DFT results

With DFT (r2SCAN), we obtain for Ga$_{3}$Li$_{2}$MnNi$_{4}$ (space group No. 166) a mean atomic volume of 12.0 Å³/atom.